According to LDA (VWN), UPt2In (I4/mmm, tetragonal) (+2% equibiaxial strain in (001)) has a mean density of states in a window of roughly ±0.4 eV centred on EF of 1.829 states/eV per atom and a maximum spin magnetic moment on a single atom of 1.366 μB.
According to LDA (VWN), delta-MoN (P63mc, hexagonal) (pressure: 15 GPa) has a mean density of states in a window of roughly ±0.4 eV centred on EF of 0.388 states/eV per atom.
According to SCAN+rVV10, IrTl2PO8 (Cmmm, orthorhombic) has a mean density of states in a window of roughly ±0.4 eV centred on EF of 0.176 states/eV per atom, a degree of spin polarisation around EF of 25.02 % and a maximum spin magnetic moment on a single atom of 0.757 μB.
At the LDA level, Ir2Co (C2/m, monoclinic) shows a mean density of states in a window of roughly ±0.4 eV centred on EF of 1.316 states/eV per atom, a degree of spin polarisation around EF of -2.49 % and a maximum spin magnetic moment on a single atom of 1.360 μB.